Calculated properties

(001) PdK$_2$S$_8$O$_{26}$ surface in No. 2, outermost layer O, subsurface O and K; r2SCAN meta-GGA; outer atoms move out from slab middle (O) -0.01 Å
monoclinic ZrO$_2$ in No. 14, defect pair of a Sr atom occupying a Zr lattice site and a Nb atom occupying a Zr lattice site; HSE06 hybrid DFT (remark: the host may rearrange around Nb_Zr–Sr_Zr(+2); a lower state of Nb_Zr–Sr_Zr(+2) may be missing); net spin moment (charge +2) 1 μB
(010) KH$_3$S$_2$O$_8$ surface in No. 14, outermost layer 2 O, subsurface a half-occupied layer of K and S, from the bulk band edges; r2SCAN meta-GGA; electron affinity 1.03 eV
Ba13Sn8Si6As22 in I-42m, In on Sn's site; r2SCAN+rVV10 with HSE06 band edges (remark: further charges may be stable); transition level above valence band (0/-1) 0.44 eV; transition level below conduction band (0/-1) 0.74 eV
SrAgAs in P63/mmc, (0001) surface, ending in half a plane of Sr over AgAs; r2SCAN meta-GGA (remark: The ionisation energy lies outside the usual range, so it may be wrong); surface energy 0.91 J/m2
ZrHfO$_4$ in No. 7, defect pair of a vacancy on the O sublattice and a Sr atom occupying a Hf lattice site, ordered alloy; HSE06 hybrid DFT; binding energy (positive if they attract) (Sr_Hf(-2) + v_O(+2) → Sr_Hf–v_O(0)) 1.78 eV; binding energy (positive if they attract) (Sr_Hf(-2) + v_O(+1) → Sr_Hf–v_O(-1)) 1.29 eV; binding energy (positive if they attract) (Sr_Hf(-2) + v_O(0) → Sr_Hf–v_O(-2)) 0.36 eV; binding energy (positive if they attract) (Sr_Hf(-2) + v_O(-2) → Sr_Hf–v_O(-4)) -0.01 eV
BaCoP2O7 in P-1, neutral Ba vacancy, Ba-rich; r2SCAN+U; formation energy 10.64 eV
Cu2GaF6 in Pnnm, (101) surface, ending in F over CuF; r2SCAN meta-GGA; tensile surface stress averaged over directions 0.6 N/m
MgV4O10·4H2O in P-1, (100) surface, ending in O over H; r2SCAN+U; outer atoms move out from slab middle (O) -0.12 Å
alpha-Si$_3$N$_4$, vacancy on the N sublattice, 2a site at x = 0, y = 0, z = 0.29, growth conditions giving the lowest defect formation energy; r2SCAN with HSE06 band edges; formation energy with Fermi level at valence band top (charge +1) 0.81 eV; formation energy with Fermi level at valence band top (charge 0) 3.46 eV; formation energy with Fermi level at valence band top (charge -1) 6.72 eV; formation energy with Fermi level at valence band top (charge -2) 11.81 eV; formation energy with Fermi level at valence band top (charge -3) 17.23 eV
LuNb0.9Ta0.1O4 in C2/c, random alloy; HSE06 hybrid DFT; theoretical band gap with spin-orbit coupling 5.21 eV; theoretical least direct gap 5.33 eV; theoretical gap bowing 0.55 eV
Mg2C in Fm-3m, (110) surface, ending in Mg2C over Mg2C; r2SCAN meta-GGA; surface energy 1.50 J/m2
diamond cubic Si in Fd-3m, Zn on Si's site next to interstitial O; HSE06 hybrid DFT (remark: shallow levels aren't counted); highest stable charge 0 e; lowest stable charge -2 e
NbSr$_5$N$_5$ in No. 57, vacancy-mediated Sr self-diffusion, ion charge: 2, path: the easiest; HSE06 on a learned potential's paths; migration barrier 1.02 eV
TmCsS$_2$ in No. 166, native S interstitial; r2SCAN+rVV10 with HSE06 band edges (remark: further charges may be stable; 4f levels left out); transition level above valence band (+2/0) 0.44 eV; transition level below conduction band (+2/0) 2.57 eV; transition level above valence band (0/-2) 2.90 eV; transition level below conduction band (0/-2) 0.10 eV
C in No. 227, defect pair of a substitutional S dopant and a substitutional O dopant; HSE06 hybrid DFT; net spin moment (charge +2) 0 μB; net spin moment (charge +1) 1 μB